formula	space group	theory	remark	result
cubic CaSe(100)/cubic CuI(110) interface, fit 2	-	r²SCAN+rVV10 with HSE06 band edges	-	VBM of the film relative to the substrate -0.770 eV; CBM of the film relative to the substrate -0.479 eV
junction between InGaSb (In content 12.5%) and AlAsSb (Sb content 50%) (substrate: In₀.₆₈₇₅Ga₀.₃₁₂₅As(001))	-	HSE06 with spin–orbit coupling	-	CBM of the second layer relative to the first layer 0.0594 eV; VBM of the first layer relative to the second layer 0.917 eV; computed bandgap of the first layer 0.549 eV; computed bandgap of the second layer 1.52 eV
ZrGe on Si(110)	-	r²SCAN with HSE06 band edges	-	Φ_Bn 0.453 eV; Φ_Bp 0.666 eV
Sb on CdSe(000-1)	-	DFT (r2SCAN)	-	interfacial energy γ 0.331 J m⁻²
B₆TaTiV	P-6m2	DFT (r2SCAN)	-	computed energy band gap 0.00 eV
P6/mmm ScB2(0001) on P63mc CdS(0001)A	-	r²SCAN+rVV10	-	shortest film–substrate distance 2.46 Å; interface dipole Δ 0.152 eV
rhombohedral GeSb₂Te₄(0001) covered by hexagonal ScB₂(0001)	-	r²SCAN+rVV10	this method failed a lab check: work of separation	work of separation per unit area 1.85 J m⁻²
cubic PbS(100) covered by cubic SnF₃(100)	-	r²SCAN+rVV10	-	work of separation per unit area 0.256 J m⁻²; shortest film–substrate distance 2.64 Å; interface dipole Δ 0.112 eV
junction between AlGaN (Al content 31.25%) and AlN (substrate: AlN(10−10))	-	HSE06 with spin–orbit coupling	this method failed a lab check: barrier for holes	VBM of the first layer relative to the second layer 0.630 eV
orthorhombic YF₃(101)/cubic C(110) interface, fit 3	-	r²SCAN+rVV10 with HSE06 band edges	-	VBM of the film relative to the substrate -3.95 eV
Fm-3m Al(110) on C2/m Ga2O3(100), fit 2	-	r²SCAN+rVV10	-	shortest film–substrate distance 1.85 Å; interface dipole Δ 0.493 eV
rhombohedral Cs₂O(10-14) covered by orthorhombic SrH₂(011)	-	r²SCAN+rVV10	-	work of separation per unit area 0.598 J m⁻²; shortest film–substrate distance 2.30 Å; interface dipole Δ 1.99 eV
brownmillerite Ba₂In₂O₅(100)/tetragonal Ba₂SnO₄(001) interface	-	r²SCAN+rVV10 with HSE06 band edges	-	VBM of the film relative to the substrate 2.26 eV; CBM of the film relative to the substrate 0.0164 eV
amorphous SiO₂/HfO₂ with a mixed-oxide dipole layer (50% Cs, 50% Zr)	-	DFT (r2SCAN)	a learned potential made the glass	increase in stack thickness 3.27 Å; E_form per cation w.r.t. crystalline oxide -0.776 eV
fcc Pt(111)/rhombohedral BaTiF₆(11-20) stack	-	r²SCAN+rVV10 with HSE06 band edges	this method failed a lab check: a barrier's change between two metals on one substrate	Φ_Bn 1.41 eV; Φ_Bp 5.23 eV
polar orthorhombic hafnia-structured HfO₂(100)–TiAl(101) interface	-	r²SCAN+rVV10	this method failed a lab check: a work of adhesion's change between two substrates	interface separation energy 2.09 J m⁻²; work of adhesion (limited to the metal's work of cohesion) 2.09 J m⁻²; angle of contact 88.8 deg